Simulation summary

We ran DFT-r2SCAN on KHg2 (Imma, No. 74) and found that its electronic DOS at the Fermi energy is 0.54 per eV per atom.

When Lu2Cr2C3 (C2/m, No. 12) is calculated with DFT-r2SCAN, the maximum local spin magnetic moment μ_spin within a sphere is 0.73 μB.

We ran r2SCAN+rVV10 on C14H16B2FeO4 (C2/m, No. 12) and found that its mean Bader charge on iron atoms is 0.84 e, its mean Bader charge on hydrogen atoms is 0.07 e, its mean Bader charge on boron atoms is 2.29 e, its mean Bader charge on carbon atoms is -0.08 e and its mean Bader charge on oxygen atoms is -1.35 e.

We ran r2SCAN+rVV10 on Ta7Te12 (C2/m) and found that its volume is 26.1 Å3/atom.

When La2NiPdGe4 (Amm2, No. 38) is calculated with DFT-r2SCAN, the real part of the dielectric function at 633 nm is 2.4 and the ε″(633 nm) is 15.

We ran DFT-r2SCAN on BaRuAl3 (Pm-3m, No. 221) and found that its principal component of the electric field gradient at the barium site is 0.00 ×10²¹ V/m², its principal component of the electric field gradient at the ruthenium site is 0.00 ×10²¹ V/m², its principal component of the electric field gradient at the aluminum site is -6.69 ×10²¹ V/m², its EFG asymmetry parameter η at the Al site is 0.00, its magnitude of C_Q(Al) is 23.7 MHz and its maximum aluminum nuclear quadrupole resonance (NQR) frequency is 7.12 MHz.

When ZrC5H5Br3 (P-1) is calculated with r2SCAN+rVV10, the elastic stiffness C44 is 10.4 GPa, the elastic stiffness C55 is 10.5 GPa, the elastic stiffness C66 is 5.4 GPa, the elastic stiffness C14 is 0.5 GPa, the elastic stiffness C15 is -1.4 GPa and the elastic stiffness C16 is 1.2 GPa.

We ran DFT-r2SCAN on CuCo4S8 (F-43m, No. 216) and found that its bulk modulus B is 86 GPa.

When Cu2F5 (C2/c, No. 15) is calculated with DFT-r2SCAN, the m_h* (6° from a) is 1.1 m_e, the m_h* (∥ b) is 12 m_e and the m_h* (6° from c*) is 17 m_e.

We ran DFT-r2SCAN on Zr3Zn2In (P4/mmm, No. 123) and found that its lightness (L*) is 76, its CIE 1976 a* coordinate is 1, its b* is 0.00 and its metric chroma C*_ab is 1.

When Mg8Pd2Si (C2/m, No. 12) is calculated with DFT-r2SCAN, the 450 nm reflectance is 70 %, the 550 nm reflectance is 69 %, the 633 nm reflectance is 68 % and the 650 nm reflectance is 68 %.

When K3LuAs2 (Ibam) is calculated with r2SCAN + SOC, the hole-band spin splitting is 0.00 meV, the valence-band spin-splitting coefficient α is 0.00 eV Å, the spin-splitting energy ΔE (CB) is 0.00 meV and the spin-splitting coefficient α for conduction electrons is 0.00 eV Å.

When MnCoGa2 (P4/mmm) is calculated with DFT-r2SCAN, the shear modulus G is 68.7 GPa, the E-modulus is 172 GPa, the Poisson coefficient is 0.25, the crystal density is 8.22 g/cc, the bulk modulus B is 117 GPa and the universal anisotropy factor A_U is 1.4.

We ran r2SCAN+rVV10 on SbAs2P (Pm) and found that its number of electrons in occupied 5s states per Sb atom is 1.8, its occupied Sb 5s band centre relative to E_F is -9.28 eV, its number of electrons in occupied 5p states per Sb atom is 2.8, its occupied Sb 5p band centre relative to E_F is -4.09 eV, its number of electrons in occupied 4s states per As atom is 1.8 and its occupied As 4s band centre relative to E_F is -11.23 eV.

When HfRu2Zn (P4/mmm) is calculated with DFT-r2SCAN, the avg. Bader vol. (Hf) is 12.4 Å3, the avg. Bader vol. (Ru) is 18.3 Å3 and the avg. Bader vol. (Zn) is 11.6 Å3.

We ran DFT-r2SCAN on Ti2Ge (P6_3/mmc, No. 194) and found that its mean Bader charge on titanium atoms is 0.86 e and its mean Bader charge on germanium atoms is -1.73 e.